Calculated properties

Task: estimate the PBEsol result for Ti3SrBa2O9 (P4mm, No. 99) (-2.4% (001) biaxial strain).
Answer: relative change in the (001) interplanar spacing 3.999 %

Q: What does PBE give for LaYAl2O6 (I-42m) (-3% biaxial strain in the (001) plane)?
A: The relative change in the (001) interplanar spacing is 2.430 %.

Q: What does PBE give for CoAgCaAs2 (I-4m2, No. 119) (-1% (001) biaxial strain)?
A: The relative change in the (001) interplanar spacing is 1.806 %.

Q: What does PBEsol give for SnHfSi2O8 (I-4m2, No. 119) (-0.5% (001) biaxial strain)?
A: The relative change in the (001) interplanar spacing is 0.326 %.

Task: estimate the PBEsol result for Cs4LiFeBr8 (P4/mmm) (+4.5% biaxial strain in the (001) plane).
Answer: relative change in the (001) interplanar spacing -3.518 %

Q: What does r2SCAN give for TiGeO4 (P-421m, No. 113) (-1.5% (001) biaxial strain)?
A: The relative change in the (001) interplanar spacing is 1.093 %.

Q: What does LDA give for TiTaN2 (P4/mmm, No. 123) (+2.4% (001) biaxial strain)?
A: The relative change in the (001) interplanar spacing is -0.742 %.

Q: What does PBE give for ScGeSbTe4 (I-4m2) (+0.75% biaxial strain in the (001) plane)?
A: The relative change in the (001) interplanar spacing is -0.117 %.